DFT results

We ran r2SCAN on the VNiGa (11-20) surface (No. 187) (6.1 Å thick layer) and found that its surface energy is 2.22 J/m2. When the KLuO2 (11-20) surface (No. 194) (5.0 Å thick layer) is calculated with PBEsol, the surface energy is 1.26 J/m2. We ran PET-OMat-S (machine-learned potential) on the Zr4PtGa (100) surface (No. 97) (10.0 Å thick layer) and found that its surface energy is 1.69 J/m2. We ran PBEsol on the Sc2Ru3Al (010) surface (No. 65) (13.1 Å thick layer) and found that its surface energy is 2.05 J/m2. We ran PET-OMat-S (machine-learned potential) on the Ba3Cu2Si4 (110) surface (No. 12) (7.7 Å thick layer) and found that its surface energy is 0.63 J/m2. When the CsClF6 (11-20) surface (No. 148) (3.9 Å thick layer) is calculated with HSE06, the surface energy is 0.07 J/m2. When the LaOH (110) surface (No. 216) (6.0 Å thick layer) is calculated with HSE12s (remark: doubtful: it includes the strain energy of another functional's geometry), the surface energy is 0.82 J/m2. When the CeIr2Sn2 (100) surface (No. 129) (8.8 Å thick layer) is calculated with r2SCAN (remark: doubtful: it includes the strain energy of another functional's geometry), the surface energy is 1.03 J/m2. When the ZrNi2Si2 (100) surface (No. 129) (5.7 Å thick layer) is calculated with PBEsol, the surface energy is 2.20 J/m2. We ran PBEsol on the In4GaAs2Sb3 (100) surface (No. 44) (8.9 Å thick layer) and found that its surface energy is 0.44 J/m2. When the Co2AgCu (11-20) surface (No. 160) (6.5 Å thick layer) is calculated with EAM (force field), the surface energy is 1.53 J/m2. When the (110) surface of Cs5HF4 (I4/m) (20.1 Å film) is calculated with r2SCAN, the surface energy is 0.23 J/m2. When the Ni5Ge (110) surface (No. 67) (8.1 Å thick layer) is calculated with BEEF-vdW (remark: doubtful: it includes the strain energy of another functional's geometry), the surface energy is 1.62 J/m2. When the Pb2Sn2S3Te (100) surface (No. 2) (20.7 Å thick layer) is calculated with r2SCAN (remark: doubtful: the cells may differ in a second way, such as a distortion that only some of them made, so their differences needn't come from the stated change), the surface energy is 0.29 J/m2. When the (11-20) surface of Sc4RhAu2Ag (R-3m) (11.8 Å film) is calculated with r²SCAN+SOC (remark: doubtful: it includes the strain energy of another functional's geometry), the surface energy is 1.23 J/m2. We ran PBEsol on the (100) surface of BaSe2S (P-421m) (7.1 Å film) and found that its surface energy is 0.37 J/m2. When the In4AlP4Sb (100) surface (No. 119) (4.2 Å thick layer) is calculated with PBEsol, the surface energy is 0.54 J/m2. When the SrLa2Sn2 (100) surface (No. 127) (4.5 Å thick layer) is calculated with PBEsol, the surface energy is 0.95 J/m2. We ran LDA on the Y2PdGe (010) surface (No. 11) (12.8 Å thick layer) (remark: doubtful: it includes the strain energy of another functional's geometry) and found that its surface energy is 1.44 J/m2. We ran PBEsol+SOC on the (001) surface of UPt (Cmcm) (7.9 Å film) and found that its surface energy is 1.71 J/m2. When the CoPdSi4 (11-20) surface (No. 166) (3.9 Å thick layer) is calculated with r2SCAN, the surface energy is 1.37 J/m2. We ran rev-vdW-DF2 on the SrPtGa3 (100) surface (No. 63) (6.3 Å thick layer) (remark: doubtful: it includes the strain energy of another functional's geometry) and found that its surface energy is 1.17 J/m2. When the (110) surface of GdCu (Pm-3m) (7.3 Å film) is calculated with PBEsol, the surface energy is 1.14 J/m2. When the CeCuAl (10-10) surface (No. 189) (5.9 Å thick layer) is calculated with PBEsol, the surface energy is 1.47 J/m2.